Q: What does transition-state theory on ωB97M-V//r2SCAN+rVV10 give for the etch step (*O)2SiF(OH) + HF(g) + HF(g) → (*O)SiF2(OH) + *OH + HF(g) (HF breaking the Si-O back bond, with a second HF as the proton's relay) on a-SiO2 with 4.1 OH/nm² (at a site where one Si atom starts bonded to F at 1.59, O at 1.59, O at 1.61, O at 1.63 Å, 1.45 nm² cell) (remark: r2SCAN+rVV10 missed its lab check on barriers; one patch of a glass that a learned potential made; one site of one small amorphous model; the reference surface relaxed to a lower form; the surface is metastable, as it has a lower form)?
A: The log10 of the rate constant (s⁻¹) from the adsorbed state at 25 °C is -3.4, the log10 of the rate constant (s⁻¹) from the adsorbed state at 250 °C is 2.9 and the log10 of the rate constant (s⁻¹) from the adsorbed state at 600 °C is 6.2.

Q: What does transition-state theory on HSE06-D3(BJ)//r2SCAN+rVV10 give for the reaction Si (adatom) + Ge (top layer) → Si (top layer) + Ge (adatom) (an adatom's exchange into the top layer) on unpassivated, adsorbate-free Ge(001) surface, 2×1 (2.56 nm² cell) (remark: not checked against measurements)?
A: The log10 of the rate coefficient for crossing the barrier, in s⁻¹, at 300 °C is 7.6, the log10 of the rate coefficient for crossing the barrier, in s⁻¹, at 400 °C is 8.4 and the log10 of the rate coefficient for crossing the barrier, in s⁻¹, at 500 °C is 9.0.

Q: What does transition-state theory on rev-vdW-DF2//r2SCAN+rVV10 give for the reaction SiHCl3(g) → SiCl3* + H* (dissociative adsorption) at the two atoms of the upper terrace's last dimer (bare Si and bare Si) on otherwise H-terminated Si(001)-(2×1) with rebonded SB steps (4.73 nm² cell) (remark: r2SCAN+rVV10 missed its lab check on barriers)?
A: The log10 of the rate constant in s⁻¹ from the adsorbed state at 800 °C is 10.0 and the log10 of the rate constant in s⁻¹ from the adsorbed state at 1000 °C is 10.3.

Q: What does transition-state theory on ωB97M-V//r2SCAN+rVV10 with a CCSD(T) cluster correction give for the reaction N-AlMeCl* + NH3 → N-AlCl(NH2)* + CH4 (co-reactant's ligand exchange; following N-H* + AlMe2Cl → N-AlMeCl* + CH4; the grafted Al is bonded to one N and two NH2 of the surface) on β-Si3N4(0001) substrate with reactive-site densities of 6.0 NH2/nm² and 6.0 NH/nm² (1.50 nm² cell) (remark: r2SCAN+rVV10 missed its lab check on barriers)?
A: The log10 of the rate constant in s⁻¹ from the adsorbed state at 300 °C is -0.5 and the log10 of the rate constant in s⁻¹ from the adsorbed state at 400 °C is 1.4.